DFT results

## ZnBeS₂ (Cm), hole carriers
HSE06 + spin-orbit coupling results
Seebeck coefficient at 300 K (doping 1e+18 per cm³): 480 μV/K
Seebeck coefficient at 300 K (doping 1e+19 per cm³): 286 μV/K
Seebeck coefficient at 300 K (doping 1e+20 per cm³): 121 μV/K
Seebeck coefficient at 300 K (doping 1e+21 per cm³): 62 μV/K

## ordered GeTe₀.₇₅Se₀.₂₅ (R3m), hole carriers
HSE06 + spin-orbit coupling results
Seebeck coefficient at 300 K (doping 1e+18 per cm³): 510 μV/K
Seebeck coefficient at 300 K (doping 1e+19 per cm³): 313 μV/K
Seebeck coefficient at 300 K (doping 1e+20 per cm³): 132 μV/K
Seebeck coefficient at 300 K (doping 1e+21 per cm³): 33 μV/K

## α-BaAl₂Ge₂, electrons as charge carriers
HSE06 + spin-orbit coupling results
Seebeck coefficient at 300 K (doping 1e+18 per cm³): -9 μV/K
Seebeck coefficient at 300 K (doping 1e+19 per cm³): -14 μV/K
Seebeck coefficient at 300 K (doping 1e+20 per cm³): -50 μV/K
Seebeck coefficient at 300 K (doping 1e+21 per cm³): -15 μV/K

## aluminum niobate (P2/c), hole carriers
r2SCAN + spin-orbit coupling results
Seebeck coefficient at 300 K (doping 1e+18 per cm³): 716 μV/K
Seebeck coefficient at 300 K (doping 1e+19 per cm³): 518 μV/K
Seebeck coefficient at 300 K (doping 1e+20 per cm³): 320 μV/K
Seebeck coefficient at 300 K (doping 1e+21 per cm³): 138 μV/K

## LaY3O6 (C2), holes
r2SCAN + spin-orbit coupling results
remark: The holes are so heavy that they may hop rather than move in bands, which the calculation assumes
Seebeck coefficient at 300 K (doping 1e+18 per cm³): 696 μV/K
Seebeck coefficient at 300 K (doping 1e+19 per cm³): 498 μV/K
Seebeck coefficient at 300 K (doping 1e+20 per cm³): 300 μV/K
Seebeck coefficient at 300 K (doping 1e+21 per cm³): 111 μV/K

## Ba3YScS6 (R-3c), holes
HSE06 + spin-orbit coupling results
Seebeck coefficient at 300 K (doping 1e+18 per cm³): 640 μV/K
Seebeck coefficient at 300 K (doping 1e+19 per cm³): 444 μV/K
Seebeck coefficient at 300 K (doping 1e+20 per cm³): 260 μV/K
Seebeck coefficient at 300 K (doping 1e+21 per cm³): 121 μV/K

## monoclinic germanium arsenide, hole carriers
r2SCAN + spin-orbit coupling results
remark: The undoped crystal's own electrons and holes change the coefficient by 10 μV/K or more up to 10¹⁹ per cm³ at 900 K, and the second set's often at heavier doping and lower temperature too. Those values hang on the gap, and on giving electrons and holes the same relaxation time. r2SCAN usually makes a gap too narrow. HSE06 gives these bands a gap of 0.93 eV
Seebeck coefficient at 300 K (doping 1e+18 per cm³): 472 μV/K
Seebeck coefficient at 300 K (doping 1e+19 per cm³): 277 μV/K
Seebeck coefficient at 300 K (doping 1e+20 per cm³): 108 μV/K
Seebeck coefficient at 300 K (doping 1e+21 per cm³): 24 μV/K

## AgNO3 (R3m), electrons
HSE06 + spin-orbit coupling results
Seebeck coefficient at 300 K (doping 1e+18 per cm³): -511 μV/K
Seebeck coefficient at 300 K (doping 1e+19 per cm³): -315 μV/K
Seebeck coefficient at 300 K (doping 1e+20 per cm³): -138 μV/K
Seebeck coefficient at 300 K (doping 1e+21 per cm³): -40 μV/K

## La3Ga2AlO9 (P-3m1), electrons
HSE06 + spin-orbit coupling results
Seebeck coefficient at 300 K (doping 1e+18 per cm³): -460 μV/K
Seebeck coefficient at 300 K (doping 1e+19 per cm³): -265 μV/K
Seebeck coefficient at 300 K (doping 1e+20 per cm³): -98 μV/K
Seebeck coefficient at 300 K (doping 1e+21 per cm³): -18 μV/K

## Cd2P3Cl (C2/c), electrons
r2SCAN + spin-orbit coupling results
Seebeck coefficient at 300 K (doping 1e+18 per cm³): -428 μV/K
Seebeck coefficient at 300 K (doping 1e+19 per cm³): -236 μV/K
Seebeck coefficient at 300 K (doping 1e+20 per cm³): -84 μV/K
Seebeck coefficient at 300 K (doping 1e+21 per cm³): -17 μV/K

## Mg₂Ir₅B₂As (P4/mbm), electrons as charge carriers
r2SCAN + spin-orbit coupling results
remark: The undoped crystal's own electrons and holes change the coefficient by 10 μV/K or more up to 10²¹ per cm³ at 300 K, up to 10²¹ at 600 K and up to 10²¹ at 900 K, and the second set's often at heavier doping and lower temperature too. Those values hang on the overlap, and on giving electrons and holes the same relaxation time. r2SCAN can close a real gap
Seebeck coefficient at 300 K (doping 1e+18 per cm³): -3 μV/K
Seebeck coefficient at 300 K (doping 1e+19 per cm³): -3 μV/K
Seebeck coefficient at 300 K (doping 1e+20 per cm³): -3 μV/K
Seebeck coefficient at 300 K (doping 1e+21 per cm³): -3 μV/K

## Sr₃Sn₂O₇ (I4/mmm), electrons as charge carriers
HSE06 + spin-orbit coupling results
Seebeck coefficient at 300 K (doping 1e+18 per cm³): -356 μV/K
Seebeck coefficient at 300 K (doping 1e+19 per cm³): -171 μV/K
Seebeck coefficient at 300 K (doping 1e+20 per cm³): -49 μV/K

## chalcopyrite BeSnAs2 (I-42d), holes
r2SCAN + spin-orbit coupling results
remark: The undoped crystal's own electrons and holes change the coefficient by 10 μV/K or more up to 10¹⁸ per cm³ at 900 K, and the second set's often at heavier doping and lower temperature too. Those values hang on the gap, and on giving electrons and holes the same relaxation time. r2SCAN usually makes a gap too narrow. HSE06 gives these bands a gap of 1.22 eV
Seebeck coefficient at 300 K (doping 1e+18 per cm³): 392 μV/K
Seebeck coefficient at 300 K (doping 1e+19 per cm³): 222 μV/K
Seebeck coefficient at 300 K (doping 1e+20 per cm³): 96 μV/K
Seebeck coefficient at 300 K (doping 1e+21 per cm³): 37 μV/K

## barium tungstate (P2₁/c), hole carriers
HSE06 + spin-orbit coupling results
remark: The holes are so heavy that they may hop rather than move in bands, which the calculation assumes
Seebeck coefficient at 300 K (doping 1e+18 per cm³): 656 μV/K
Seebeck coefficient at 300 K (doping 1e+19 per cm³): 458 μV/K
Seebeck coefficient at 300 K (doping 1e+20 per cm³): 265 μV/K
Seebeck coefficient at 300 K (doping 1e+21 per cm³): 102 μV/K

## Sr2InGaO5 (Cmc21), electrons
r2SCAN + spin-orbit coupling results
Seebeck coefficient at 300 K (doping 1e+18 per cm³): -351 μV/K
Seebeck coefficient at 300 K (doping 1e+19 per cm³): -166 μV/K
Seebeck coefficient at 300 K (doping 1e+20 per cm³): -47 μV/K

## AgAlTeS (I2₁2₁2₁), hole carriers
HSE06 + spin-orbit coupling results
Seebeck coefficient at 300 K (doping 1e+18 per cm³): 449 μV/K
Seebeck coefficient at 300 K (doping 1e+19 per cm³): 260 μV/K
Seebeck coefficient at 300 K (doping 1e+20 per cm³): 137 μV/K
Seebeck coefficient at 300 K (doping 1e+21 per cm³): 87 μV/K

## BiCuO₃ (Pnma), electrons as charge carriers
HSE06 + spin-orbit coupling results
Seebeck coefficient at 300 K (doping 1e+18 per cm³): -664 μV/K
Seebeck coefficient at 300 K (doping 1e+19 per cm³): -466 μV/K
Seebeck coefficient at 300 K (doping 1e+20 per cm³): -271 μV/K
Seebeck coefficient at 300 K (doping 1e+21 per cm³): -99 μV/K

## AgHg2InTe4 (I-42m), electrons
r2SCAN + spin-orbit coupling results
remark: The undoped crystal's own electrons and holes change the coefficient by 10 μV/K or more up to 10¹⁸ per cm³ at 300 K, up to 10¹⁸ at 600 K and up to 10¹⁹ at 900 K, and the second set's often at heavier doping and lower temperature too. Those values hang on the gap, and on giving electrons and holes the same relaxation time. r2SCAN usually makes a gap too narrow. HSE06 gives these bands a gap of 0.25 eV
Seebeck coefficient at 300 K (doping 1e+18 per cm³): -84 μV/K
Seebeck coefficient at 300 K (doping 1e+19 per cm³): -42 μV/K

## Ca2HfO4 (Pbam), electrons
HSE06 + spin-orbit coupling results
Seebeck coefficient at 300 K (doping 1e+18 per cm³): -449 μV/K
Seebeck coefficient at 300 K (doping 1e+19 per cm³): -255 μV/K
Seebeck coefficient at 300 K (doping 1e+20 per cm³): -95 μV/K
Seebeck coefficient at 300 K (doping 1e+21 per cm³): -26 μV/K

## orthorhombic calcium bromide, hole carriers
r2SCAN + spin-orbit coupling results
Seebeck coefficient at 300 K (doping 1e+18 per cm³): 508 μV/K
Seebeck coefficient at 300 K (doping 1e+19 per cm³): 314 μV/K
Seebeck coefficient at 300 K (doping 1e+20 per cm³): 146 μV/K
Seebeck coefficient at 300 K (doping 1e+21 per cm³): 90 μV/K

## Sn(SeO3)2 (P21/c), holes
HSE06 + spin-orbit coupling results
Seebeck coefficient at 300 K (doping 1e+18 per cm³): 644 μV/K
Seebeck coefficient at 300 K (doping 1e+19 per cm³): 446 μV/K
Seebeck coefficient at 300 K (doping 1e+20 per cm³): 250 μV/K
Seebeck coefficient at 300 K (doping 1e+21 per cm³): 77 μV/K

## cadmium orthosilicate (Fddd), hole carriers
HSE06 + spin-orbit coupling results
Seebeck coefficient at 300 K (doping 1e+18 per cm³): 672 μV/K
Seebeck coefficient at 300 K (doping 1e+19 per cm³): 474 μV/K
Seebeck coefficient at 300 K (doping 1e+20 per cm³): 286 μV/K
Seebeck coefficient at 300 K (doping 1e+21 per cm³): 154 μV/K

## Ba2Ti6O11N2 (Cm), electrons
HSE06 + spin-orbit coupling results
Seebeck coefficient at 300 K (doping 1e+18 per cm³): -640 μV/K
Seebeck coefficient at 300 K (doping 1e+19 per cm³): -442 μV/K
Seebeck coefficient at 300 K (doping 1e+20 per cm³): -250 μV/K
Seebeck coefficient at 300 K (doping 1e+21 per cm³): -89 μV/K

## K3SiTe3 (C2/m), electrons
r2SCAN + spin-orbit coupling results
Seebeck coefficient at 300 K (doping 1e+18 per cm³): -489 μV/K
Seebeck coefficient at 300 K (doping 1e+19 per cm³): -294 μV/K
Seebeck coefficient at 300 K (doping 1e+20 per cm³): -125 μV/K
Seebeck coefficient at 300 K (doping 1e+21 per cm³): -31 μV/K